DFT results

Calculations on Mn12SnTi3 (Cm) with PBE yield a largest spin moment on one atom of 2.370 μB.

With revTPSS, we obtain for O6Pb2TiZr (P4/mmm) a calculated smallest direct gap of 1.677 eV.

Calculations on Hg4MgS4Se (R3m) with PBEsol yield a volume of 26 Å³/atom.

Calculations on layered perovskite O4Sr2V with PBE yield a density of states within about 0.2 eV of the Fermi level of 0.339 states/eV per atom, a spin polarisation near the Fermi level of 83.43 % and a largest spin moment on one atom of 0.768 μB.